{"formula": "Ag2SiS3", "sg": "Cmc21", "case": "electrons", "xc": "r2SCAN + SOC", "Seebeck coefficient (1e+18 cm⁻³ doping, 300 K) [uV/K]": -319, "Seebeck coefficient (1e+19 cm⁻³ doping, 300 K) [uV/K]": -141, "Seebeck coefficient (1e+20 cm⁻³ doping, 300 K) [uV/K]": -39}
{"formula": "α-RhBi2", "case": "valence-band holes", "xc": "r2SCAN + SOC", "remark": "The undoped crystal's own electrons and holes change the coefficient by 10 μV/K or more up to 10²⁰ per cm³ at 300 K, up to 10²¹ at 600 K and up to 10²¹ at 900 K, and the second set's often at heavier doping and lower temperature too. Those values, of which some even have their sign reversed, hang on the overlap, and on giving electrons and holes the same relaxation time. HSE06 gives these bands no gap", "Seebeck coefficient (1e+18 cm⁻³ doping, 300 K) [uV/K]": 18, "Seebeck coefficient (1e+19 cm⁻³ doping, 300 K) [uV/K]": 22, "Seebeck coefficient (1e+20 cm⁻³ doping, 300 K) [uV/K]": 47, "Seebeck coefficient (1e+21 cm⁻³ doping, 300 K) [uV/K]": 56}